r²SCAN+rVV10 run on Ba2Ca4Bi3F2 (I4/mmm, No. 139) finished: magnitude of e²qQ/h at the Ca site = 1.82 MHz, highest Ca NQR frequency = 0.388 MHz, principal EFG component Vzz at the F site = -2.94 ×10²¹ V/m², electric field gradient asymmetry η at the fluorine nucleus = 0.00
r²SCAN run on La2ScSnO (P4/mmm, No. 123) finished: magnitude of e²qQ/h at the Sc site = 33.1 MHz, highest Sc NQR frequency = 7.09 MHz, principal EFG component Vzz at the Sn site = -9.72 ×10²¹ V/m², electric field gradient asymmetry η at the tin nucleus = 0.00, principal EFG component Vzz at the O site = -1.15 ×10²¹ V/m², electric field gradient asymmetry η at the oxygen nucleus = 0.00
r²SCAN run on ScCrPoO6 (P-31c) finished: magnitude of e²qQ/h at the O site = 6.25 MHz, highest O NQR frequency = 1.67 MHz
r²SCAN+rVV10 run on C5H3CoN8NaO2 (C2/c, No. 15) finished: magnitude of e²qQ/h at the Co site = 104 MHz, highest Co NQR frequency = 22.0 MHz
r²SCAN+U run on Ba3CaMo2O9 (C2, No. 5) finished: magnitude of e²qQ/h at the Mo site = 2.65 MHz, highest Mo NQR frequency = 0.714 MHz
r²SCAN run on LaPd2 (P6/mmm, No. 191) finished: magnitude of e²qQ/h at the Pd site = 130 MHz, highest Pd NQR frequency = 39.1 MHz
r²SCAN run on Mg2VRh5B2 (P4/mbm, No. 127) finished: magnitude of e²qQ/h at the V site = 4.41 MHz, highest V NQR frequency = 0.944 MHz, principal EFG component Vzz at the B site = 0.15 ×10²¹ V/m², electric field gradient asymmetry η at the boron nucleus = 0.86, magnitude of e²qQ/h at the B site = 0.151 MHz, highest B NQR frequency = 0.084 MHz
r²SCAN run on Y2Zn2InAl (Cm, No. 8) finished: magnitude of e²qQ/h at the Al site = 8.67 MHz, highest Al NQR frequency = 2.60 MHz